First-principles data

## tetragonal manganese gallium germanide MnGaGe (space group P4/nmm, No. 129), under +1.5% shear between [110] and [001]
DFT (LDA) results
mean density of states in a window of roughly ±0.2 eV centred on E$_{F}$: 0.642 states/eV per atom
spin polarisation near the Fermi level: -15.52 %
maximum local spin moment: 2.170 Bohr magnetons
total energy per atom referenced to zero strain: 0.753 meV/atom
σ$_{shear}$: 1.181 GPa
experiment: unstrained MnGaGe (Cu2Sb type, P4/nmm): ordered moment 1.66 μB (for Mn, M(I) site)